polar Pca2₁ orthorhombic HfO$_{2}$, biaxially strained (-3%) (001) film, monodomain state, direction 1 the long axis and direction 3 the polar axis, with P measured from fluorite by r²SCAN+rVV10 (remark: not checked against measurements) -> stiffness tensor element c$_{11}$ 515 GPa, stiffness tensor element c$_{22}$ 429 GPa, stiffness tensor element c$_{33}$ 457 GPa, stiffness tensor element c$_{23}$ 170 GPa, stiffness tensor element c$_{13}$ 160 GPa, stiffness tensor element c$_{12}$ 234 GPa
wurtzite AlN co-doped with Mg (4.17% of cation sites) and Sn (4.17% of cation sites), stress-free, Al$_{44}$Mg$_{2}$Sn$_{2}$N$_{48}$ SQS supercell, one configuration, monodomain by LDA (remark: not checked against measurements) -> stiffness tensor element c$_{11}$ 377 GPa, stiffness tensor element c$_{12}$ 139 GPa, stiffness tensor element c$_{13}$ 111 GPa, stiffness tensor element c$_{33}$ 352 GPa, stiffness tensor element c$_{44}$ 109 GPa
polar orthorhombic (Pca21) HfO$_{2}$ with Al on 6.25% of the cation sites and Nb on 6.25% of the cation sites, biaxially strained (-2%) (001) film, one Hf$_{28}$Al$_{2}$Nb$_{2}$O$_{64}$ special quasi-random supercell, monodomain state, direction 1 the long axis and direction 3 the polar axis, with P measured from fluorite by r²SCAN+rVV10 (remark: not checked against measurements) -> stiffness tensor element c$_{11}$ 455 GPa, stiffness tensor element c$_{22}$ 413 GPa, stiffness tensor element c$_{33}$ 424 GPa, stiffness tensor element c$_{23}$ 154 GPa, stiffness tensor element c$_{13}$ 134 GPa, stiffness tensor element c$_{12}$ 193 GPa
wurtzite AlN co-doped with Ca (8.33% of cation sites) and Ti (8.33% of cation sites), (0001) film, -2% epitaxial strain, one Al$_{40}$Ca$_{4}$Ti$_{4}$N$_{48}$ SQS supercell, single-domain state by r2SCAN (remark: not checked against measurements) -> stiffness tensor element c$_{11}$ 364 GPa, stiffness tensor element c$_{12}$ 160 GPa, stiffness tensor element c$_{13}$ 120 GPa, stiffness tensor element c$_{33}$ 346 GPa, stiffness tensor element c$_{44}$ 93 GPa
wurtzite AlN with In on 33.3% of the cation sites, (0001) film at +1% biaxial strain, one quasi-random Al32In16N48 cell, single domain by r2SCAN (remark: not checked against measurements) -> stiffness tensor element c$_{11}$ 312 GPa, stiffness tensor element c$_{12}$ 115 GPa, stiffness tensor element c$_{13}$ 100 GPa, stiffness tensor element c$_{33}$ 309 GPa, stiffness tensor element c$_{44}$ 92 GPa
wurtzite AlN co-doped with Ca (16.7% of cation sites) and Ti (16.7% of cation sites), (0001) film, -3% epitaxial strain, one Al$_{32}$Ca$_{8}$Ti$_{8}$N$_{48}$ SQS supercell, single-domain state by r²SCAN+rVV10 (remark: not checked against measurements) -> stiffness tensor element c$_{11}$ 313 GPa, stiffness tensor element c$_{12}$ 155 GPa, stiffness tensor element c$_{13}$ 124 GPa, stiffness tensor element c$_{33}$ 305 GPa, stiffness tensor element c$_{44}$ 68 GPa
polar orthorhombic (Pca21) ZrO$_{2}$ with Sc on 6.25% of the cation sites and V on 6.25% of the cation sites, fully relaxed (zero stress), one Zr$_{28}$Sc$_{2}$V$_{2}$O$_{64}$ SQS realization, single ferroelectric domain, Voigt axes 1 ∥ long lattice vector and 3 ∥ P counted from fluorite by r2SCAN (remark: not checked against measurements) -> stiffness tensor element c$_{11}$ 262 GPa, stiffness tensor element c$_{22}$ 358 GPa, stiffness tensor element c$_{33}$ 369 GPa, stiffness tensor element c$_{23}$ 125 GPa, stiffness tensor element c$_{13}$ 80 GPa, stiffness tensor element c$_{12}$ 104 GPa
Pca2_1 HfO$_{2}$:(La,Gd) with 6.25% La and 6.25% Gd on the cation sublattice and 3.12% charge-compensating V_O on the O sublattice, fully relaxed (zero stress), one Hf$_{28}$La$_{2}$Gd$_{2}$O$_{62}$ SQS realization, single ferroelectric domain, Voigt axes 1 ∥ long lattice vector and 3 ∥ P counted from fluorite by PBEsol (remark: not checked against measurements) -> stiffness tensor element c$_{11}$ 340 GPa, stiffness tensor element c$_{22}$ 369 GPa, stiffness tensor element c$_{33}$ 373 GPa, stiffness tensor element c$_{23}$ 134 GPa, stiffness tensor element c$_{13}$ 118 GPa, stiffness tensor element c$_{12}$ 144 GPa
wurtzite Al0.75Sc0.25N with Ca on 4.17% of the cation sites and Hf on 4.17% of the cation sites, stress-free, one quasi-random Al32Sc12Hf2Ca2N48 cell, single domain by r2SCAN (remark: not checked against measurements) -> stiffness tensor element c$_{11}$ 299 GPa, stiffness tensor element c$_{12}$ 145 GPa, stiffness tensor element c$_{13}$ 127 GPa, stiffness tensor element c$_{33}$ 229 GPa, stiffness tensor element c$_{44}$ 97 GPa
Pca2₁ HfO$_{2}$ with 6.25% Ba on cation sites, compensated by vacancies on 3.12% of O sites, biaxially strained (0%) (001) film, one Hf$_{30}$Ba$_{2}$O$_{62}$ special quasi-random supercell, monodomain state, direction 1 the long axis and direction 3 the polar axis, with P measured from fluorite by r²SCAN+rVV10 (remark: not checked against measurements) -> stiffness tensor element c$_{11}$ 363 GPa, stiffness tensor element c$_{22}$ 339 GPa, stiffness tensor element c$_{33}$ 351 GPa, stiffness tensor element c$_{23}$ 111 GPa, stiffness tensor element c$_{13}$ 105 GPa, stiffness tensor element c$_{12}$ 131 GPa
Pca2₁ Hf$_{0.5}$Zr$_{0.5}$O$_{2}$ with 12.5% In on cation sites, compensated by vacancies on 3.12% of O sites, fully relaxed (zero stress), one Hf$_{14}$Zr$_{14}$In$_{4}$O$_{62}$ SQS realization, single ferroelectric domain, Voigt axes 1 ∥ long lattice vector and 3 ∥ P counted from fluorite by r²SCAN+rVV10 (remark: not checked against measurements) -> stiffness tensor element c$_{11}$ 319 GPa, stiffness tensor element c$_{22}$ 386 GPa, stiffness tensor element c$_{33}$ 392 GPa, stiffness tensor element c$_{23}$ 137 GPa, stiffness tensor element c$_{13}$ 106 GPa, stiffness tensor element c$_{12}$ 141 GPa
o-HfO$_{2}$ (Pca2₁, polar) with 4.69% of O sites vacant and uncompensated, zero external stress, Hf$_{32}$O$_{61}$ periodic cell, one domain, index 1 for the long axis and 3 for the polar axis, pointing along P relative to fluorite by r2SCAN (remark: not checked against measurements) -> stiffness tensor element c$_{11}$ 383 GPa, stiffness tensor element c$_{22}$ 393 GPa, stiffness tensor element c$_{33}$ 364 GPa, stiffness tensor element c$_{23}$ 122 GPa, stiffness tensor element c$_{13}$ 108 GPa, stiffness tensor element c$_{12}$ 145 GPa
Pca2₁ HfO$_{2}$ with 12.5% B on cation sites, compensated by vacancies on 3.12% of O sites, fully relaxed (zero stress), one Hf$_{28}$B$_{4}$O$_{62}$ SQS realization, single ferroelectric domain, Voigt axes 1 ∥ long lattice vector and 3 ∥ P counted from fluorite by LDA (remark: not checked against measurements) -> stiffness tensor element c$_{11}$ 340 GPa, stiffness tensor element c$_{22}$ 317 GPa, stiffness tensor element c$_{33}$ 366 GPa, stiffness tensor element c$_{23}$ 108 GPa, stiffness tensor element c$_{13}$ 116 GPa, stiffness tensor element c$_{12}$ 115 GPa
wurtzite Al0.67Sc0.33N with Zn on 4.17% of the cation sites and Si on 4.17% of the cation sites, stress-free, one quasi-random Al28Sc16Si2Zn2N48 cell, single domain by LDA (remark: not checked against measurements) -> stiffness tensor element c$_{11}$ 304 GPa, stiffness tensor element c$_{12}$ 156 GPa, stiffness tensor element c$_{13}$ 141 GPa, stiffness tensor element c$_{33}$ 188 GPa, stiffness tensor element c$_{44}$ 96 GPa
wurtzite AlN co-doped with Mg (12.5% of cation sites) and Ti (12.5% of cation sites), stress-free, Al$_{36}$Mg$_{6}$Ti$_{6}$N$_{48}$ SQS supercell, one configuration, monodomain by PBEsol (remark: not checked against measurements) -> stiffness tensor element c$_{11}$ 324 GPa, stiffness tensor element c$_{12}$ 138 GPa, stiffness tensor element c$_{13}$ 118 GPa, stiffness tensor element c$_{33}$ 250 GPa, stiffness tensor element c$_{44}$ 98 GPa
o-Hf$_{0.5}$Zr$_{0.5}$O$_{2}$ (Pca2₁, polar) with 1.56% of O sites vacant and uncompensated, biaxially strained (-2%) (111) film, one Hf$_{16}$Zr$_{16}$O$_{63}$ special quasi-random supercell, monodomain state, direction 1 the long axis and direction 3 the polar axis, with P measured from fluorite by PBEsol (remark: not checked against measurements) -> stiffness tensor element c$_{11}$ 417 GPa, stiffness tensor element c$_{22}$ 393 GPa, stiffness tensor element c$_{33}$ 356 GPa, stiffness tensor element c$_{23}$ 133 GPa, stiffness tensor element c$_{13}$ 135 GPa, stiffness tensor element c$_{12}$ 178 GPa
polar orthorhombic (Pca21) HfO2 with Ca on 3.12% of the cation sites and compensating vacancies on 1.56% of the O sites, (111) film at +2% biaxial strain, one quasi-random Hf31CaO63 cell, single domain, axis 1 the long one and 3 along the polarization as counted from fluorite by LDA (remark: not checked against measurements) -> stiffness tensor element c$_{11}$ 346 GPa, stiffness tensor element c$_{22}$ 388 GPa, stiffness tensor element c$_{33}$ 388 GPa, stiffness tensor element c$_{23}$ 126 GPa, stiffness tensor element c$_{13}$ 109 GPa, stiffness tensor element c$_{12}$ 136 GPa
polar orthorhombic (Pca21) ZrO2 with Nd on 6.25% of the cation sites and compensating vacancies on 1.56% of the O sites, (111) film at 0% biaxial strain, one quasi-random Zr30Nd2O63 cell, single domain, axis 1 the long one and 3 along the polarization as counted from fluorite by PBEsol (remark: not checked against measurements) -> stiffness tensor element c$_{11}$ 338 GPa, stiffness tensor element c$_{22}$ 352 GPa, stiffness tensor element c$_{33}$ 347 GPa, stiffness tensor element c$_{23}$ 120 GPa, stiffness tensor element c$_{13}$ 109 GPa, stiffness tensor element c$_{12}$ 137 GPa
wurtzite GaN with Be on 16.7% of the cation sites and Si on 16.7% of the cation sites, stress-free, one quasi-random Ga32Be8Si8N48 cell, single domain by r2SCAN (remark: not checked against measurements) -> stiffness tensor element c$_{11}$ 366 GPa, stiffness tensor element c$_{12}$ 119 GPa, stiffness tensor element c$_{13}$ 93 GPa, stiffness tensor element c$_{33}$ 408 GPa, stiffness tensor element c$_{44}$ 108 GPa
wurtzite Al0.75Sc0.25N with Ga on 16.7% of the cation sites, (0001) film at -2% biaxial strain, one quasi-random Al28Sc12Ga8N48 cell, single domain by r2SCAN (remark: not checked against measurements) -> stiffness tensor element c$_{11}$ 346 GPa, stiffness tensor element c$_{12}$ 162 GPa, stiffness tensor element c$_{13}$ 130 GPa, stiffness tensor element c$_{33}$ 312 GPa, stiffness tensor element c$_{44}$ 88 GPa
w-ZnO:Cd with Cd at 25% of cation sites, (0001) film, +1% epitaxial strain, one Zn$_{36}$Cd$_{12}$O$_{48}$ SQS supercell, single-domain state by r²SCAN+rVV10 (remark: not checked against measurements) -> stiffness tensor element c$_{11}$ 186 GPa, stiffness tensor element c$_{12}$ 123 GPa, stiffness tensor element c$_{13}$ 109 GPa, stiffness tensor element c$_{33}$ 165 GPa, stiffness tensor element c$_{44}$ 32 GPa
polar orthorhombic (Pca21) Hf0.5Zr0.5O2 with Mg on 3.12% of the cation sites and compensating vacancies on 1.56% of the O sites, (001) film at -1% biaxial strain, one quasi-random Zr16Hf15MgO63 cell, single domain, axis 1 the long one and 3 along the polarization as counted from fluorite by r²SCAN+rVV10 (remark: not checked against measurements) -> stiffness tensor element c$_{11}$ 412 GPa, stiffness tensor element c$_{22}$ 397 GPa, stiffness tensor element c$_{33}$ 407 GPa, stiffness tensor element c$_{23}$ 140 GPa, stiffness tensor element c$_{13}$ 128 GPa, stiffness tensor element c$_{12}$ 173 GPa
Pca2_1 HfO$_{2}$:(Gd,Ti) with 12.5% Gd and 6.25% Ti on the cation sublattice and 3.12% charge-compensating V_O on the O sublattice, fully relaxed (zero stress), one Hf$_{26}$Gd$_{4}$Ti$_{2}$O$_{62}$ SQS realization, single ferroelectric domain, Voigt axes 1 ∥ long lattice vector and 3 ∥ P counted from fluorite by r2SCAN (remark: not checked against measurements; the polar phase is strongly distorted) -> stiffness tensor element c$_{11}$ 354 GPa, stiffness tensor element c$_{22}$ 389 GPa, stiffness tensor element c$_{33}$ 392 GPa, stiffness tensor element c$_{23}$ 129 GPa, stiffness tensor element c$_{13}$ 109 GPa, stiffness tensor element c$_{12}$ 141 GPa
w-Al$_{0.83}$Sc$_{0.17}$N:In with In at 16.7% of cation sites, stress-free, Al$_{32}$Sc$_{8}$In$_{8}$N$_{48}$ SQS supercell, one configuration, monodomain by HSE06 (remark: not checked against measurements) -> stiffness tensor element c$_{11}$ 318 GPa, stiffness tensor element c$_{12}$ 137 GPa, stiffness tensor element c$_{13}$ 119 GPa, stiffness tensor element c$_{33}$ 282 GPa, stiffness tensor element c$_{44}$ 94 GPa